Calculated properties

1. amorphous Ga-Zn oxide (Ga:Zn = 1:1), O atom (bonded to 1 Ga and 2 Zn; 2.41 Å from the defect) at interstitial H (charge -1; as a hydroxyl; nearest metals Zn at 2.3 Å, Ga at 2.3 Å, Ga at 2.5 Å, Ga at 3.2 Å and Zn at 3.3 Å): HSE06 on r2SCAN geometries (remark: such values missed their lab check; a learned potential made the glass; it may ionize in a larger cell; metals trap two of the electrons, and in HSE06 such forms are almost never as stable as charge +1; includes a lasting rearrangement of the glass) ¹⁷O QCC (C_Q) 6.14 MHz
2. InGaZnO₄ (amorphous), O atom (bonded to 2 In and 2 Zn; 3.32 Å from the defect) at an O vacancy holding one H (charge -1; as H on metal; the missing O was bonded to 2 In and 1 Ga; nearest metals Ga at 2.1 Å, Ga at 2.3 Å, In at 2.6 Å, In at 2.8 Å and In at 3.5 Å): LAK on r2SCAN geometries (remark: such values missed their lab check; a learned potential made the glass; it may ionize in a larger cell; metals trap two of the electrons, and in HSE06 such forms are almost never as stable as charge +1) ¹⁷O QCC (C_Q) -1.39 MHz